DFT (PBE) gives B4Fe3Ni (Cm, No. 8) (-1% axial strain in the [100] direction) a net magnetic moment μ of 0.2 μ_B/atom.

DFT (r2SCAN) predicts that Ru4GeSi (P-6m2) has a net magnetic moment μ of 0.4 μ_B/atom.

DFT (PBE) gives NbO4Ti (I-4m2, No. 119) (ε_biax = -0.8% in the (001) plane) a net magnetic moment μ of 0.1 μ_B/atom.

DFT (r2SCAN) predicts that CrP3O9 (Cc) has a net magnetic moment μ of 0.0 μ_B/atom.